First-principles data

stannite-type HgCu2GeS4 ((001) biaxial strain, ε = +2%) was studied in DFT (r2SCAN), where its strain-induced change in total energy equals 3.855 meV atom⁻¹ and its mean in-plane stress σ∥ (positive = tensile) equals 1.590 GPa.
Within DFT (PBE), rock-salt CdTe (Fm-3m) is found to have an electronic density of states near the Fermi level (within about 0.2 eV) of 0.438 states/eV per atom and an average electron speed at the Fermi level of 5.681 10⁵ m/s.
Within DFT (PBEsol), NbW3 intermetallic (Ama2, orthorhombic) is found to have an electronic density of states near the Fermi level (within about 0.2 eV) of 0.637 states/eV per atom.
the lead hafnium titanium oxide Pb2HfTiO6 (P4mm, tetragonal) was studied in DFT (PBEsol), where its minimum optical phonon frequency ω_min at the Γ point (imaginary modes negative) equals 38.40 cm-1, its average electronic part of the relative permittivity equals 6.561, its long-wavelength refractive index n∞ averaged over polarisation directions equals 2.561 and its optical anisotropy Δn (ne − no) equals -0.077.